Calculated properties

| Formula | Space group | Case | Theory | Remark | Result |
|---|---|---|---|---|---|
| orthorhombic selenium monobromide | Aea2, no. 41 | - | HSE06@PBE | - | calculated lowest direct bandgap 2.175 eV |
| cubic Zr3Ni3Sb4 | I-43d, no. 220 | at p = 2.5 GPa | DFT-r2SCAN | without LO-TO splitting | highest phonon wavenumber at q = 0 (without LO–TO splitting) 281 cm^-1 |